First-principles data

compound  space group  system  theory  result  lab value
hexagonal tetraphosphorus decaoxide  R3c  -  r2SCAN+rVV10  density ρ 2.47 g/cm³; atomization energy per atom 5.15 eV/atom  density 2.3 g/cm³ (H-form), cohesive energy 4.9512 eV per atom (hexagonal, 0 K)
CdZn4O5  I-4  -  r²SCAN  density ρ 6.00 g/cm³; energy relative to competing phases 33 meV per atom; atomization energy per atom 3.64 eV/atom  -
YCu3Ge2  I4/mmm  -  r²SCAN  density ρ 7.43 g/cm³; energy relative to competing phases 11 meV per atom; atomization energy per atom 4.38 eV/atom; Fermi-level density of states 0.24 per eV per atom  -
Mo5Ga2  P2/m  treated as non-magnetic  r²SCAN  density ρ 9.74 g/cm³; atomization energy per atom 4.99 eV/atom; Fermi-level density of states 0.426 per eV per atom  -
chalcopyrite-type zinc tin antimonide  -  -  r2SCAN+rVV10  density ρ 5.71 g/cm³; energy relative to competing phases -41 meV per atom; atomization energy per atom 2.74 eV/atom  density 5.752 g/cm³ (chalcopyrite, X-ray)
CuNi4O5  I4/mmm  -  r2SCAN+U  density ρ 6.85 g/cm³  -
BeZnSnAs2Po  P3m1  -  r2SCAN+rVV10  density ρ 6.12 g/cm³; energy relative to competing phases 70 meV per atom; atomization energy per atom 3.12 eV/atom; Fermi-level density of states 0.01 per eV per atom  -
Y4BiO4I  Cmmm  -  r²SCAN  density ρ 6.34 g/cm³; energy relative to competing phases 12 meV per atom; atomization energy per atom 6.19 eV/atom  -
CaPtTl2  Cmcm  -  r²SCAN  density ρ 11.13 g/cm³; energy relative to competing phases 31 meV per atom; atomization energy per atom 3.50 eV/atom; Fermi-level density of states 0.41 per eV per atom  -
ScSbF6  P21  -  r2SCAN+rVV10  density ρ 3.87 g/cm³; atomization energy per atom 4.92 eV/atom  -
barium carbide  R-3m  -  r²SCAN  density ρ 4.63 g/cm³; energy relative to competing phases 110 meV per atom; atomization energy per atom 5.78 eV/atom  BaC2 (I4/mmm): density 3.9 g/cm³ (X-ray density)
SnGeSi2  R32  -  r²SCAN  density ρ 4.10 g/cm³; energy relative to competing phases 56 meV per atom; atomization energy per atom 4.06 eV/atom  -